Calculated properties

## polar orthorhombic (Pca21) ZrO2 with Ca on 3.12% of the cation sites, compensating vacancies on 1.56% of the O sites and uncompensated vacancies on 3.12% of the O sites, stress-free, one quasi-random Zr31CaO61 cell, single domain, axis 1 the long one and 3 along the polarization as counted from fluorite
DFT (PBEsol) results
remark: not checked against measurements
piezoelectric constant e33: -1.78 C/m²
piezoelectric constant e31: -0.94 C/m²
piezoelectric constant e32: -1.62 C/m²
piezoelectric constant e15: -0.12 C/m²
piezoelectric constant e24: 0.72 C/m²

## Sc-doped wurtzite GaN with Sc on 25% of cation sites, (0001) growth plane, +1% biaxial strain, one quasi-random Ga36Sc12N48 simulation cell, free of domain walls
r²SCAN+rVV10 results
remark: not checked against measurements
piezoelectric constant e33: 1.80 C/m²
piezoelectric constant e31: -0.47 C/m²
piezoelectric constant e15: -0.22 C/m²
piezoelectric constant e31,f of a clamped film: -1.32 C/m²

## polar o-ZrO2 co-doped with cation-site V (12.5%) and anion-site N (6.25%), stress-free, one Zr28V4O60N4 SQS, monodomain, 1 = long axis, 3 = polarization direction with fluorite as the nonpolar reference
r²SCAN+rVV10 results
remark: not checked against measurements; the polar phase is strongly distorted; a more distorted form of the stress-free polar phase is lower
piezoelectric constant e33: -1.67 C/m²
piezoelectric constant e31: -2.12 C/m²
piezoelectric constant e32: -1.60 C/m²
piezoelectric constant e15: -0.30 C/m²
piezoelectric constant e24: 0.83 C/m²

## polar Pca2₁ ZrO2 containing Ga on 6.25% of cation sites together with compensating O-site vacancies on 1.56% of O sites, ε_biax = +3%, (111) film, one Zr30Ga2O63 SQS, monodomain, axes: 1 long, 3 along P (P = 0 in fluorite)
r²SCAN+rVV10 results
remark: not checked against measurements; the polar phase is strongly distorted
piezoelectric constant e33: -1.24 C/m²
piezoelectric constant e31: -1.86 C/m²
piezoelectric constant e32: -1.45 C/m²
piezoelectric constant e15: 0.03 C/m²
piezoelectric constant e24: 0.85 C/m²